First-principles data

A (11-20)-oriented surface of In5NAs3Sb in R3m (film thickness 4.2 Å) was studied in r2SCAN+SOC (remark: doubtful: it includes the strain energy of another functional's geometry), where its surface formation energy equals 0.30 J m-2.